Calculated properties

Compound & Symmetry & System & Method & Result \\
\hline
MoAlGe & #153 & +2.4% biaxial strain in the (0001) plane, other dimensions held & DFT (PBEsol) & average nearest-neighbor distance 2.632 Å; smallest first-neighbour distance of germanium 2.631 Å; largest Ge–ligand distance in the first coordination shell 2.850 Å \\
HfTaSSe$_3$ & - & two-dimensional structure, -1.6% biaxial strain in its plane & DFT (PBEsol) & average nearest-neighbor distance 2.526 Å; thickness excluding van der Waals radii 3.310 Å; smallest first-neighbour distance of sulfur 2.451 Å; largest S–ligand distance in the first coordination shell 2.494 Å \\